formula, symmetry, functional, remark, energy of mixing from FrRbK2Cl4 and FrRbK2Br4 in the P2/m structure [meV/atom]
Br3 Cl1 Fr1 K2 Rb1, "Pm, No. 6", LAK, doubtful: it includes the strain energy of another functional's geometry, 1.396